DFT results

## tetragonal barium ditelluride (BaTe₂) [#140]
optB88-vdW results
ΔHf: -1.28 eV per atom

## tetragonal Cu₂InBS₄ [#82]
HSE06 hybrid DFT results
V/N: 17.7 A^3/atom

## LaAs2P3 [P21/m]
HSE06 hybrid DFT results
ΔHf: -0.58 eV per atom

## triclinic Ca₄ZrN₄ [#2]
r2SCAN+rVV10 results
shear modulus G: 43 GPa
elastic modulus: 113 GPa

## orthorhombic CuCdAsO₄ [#63]
r2SCAN meta-GGA results
ΔHf: -1.18 eV per atom

## monoclinic TaMoO₅ [#15]
r2SCAN+U results
computed Eg (direct): 1.31 eV
computed Eg^SOC: 1.27 eV

## monoclinic K₂Ag₂SnSe₄ [#13], neutral vacancy on the Ag sublattice
r2SCAN+rVV10 results
vacancy-induced Δμ_tot: 0.00 Bohr magnetons

## monoclinic CaCrF₅ [#15]
r2SCAN+U results
ΔHf: -3.56 eV per atom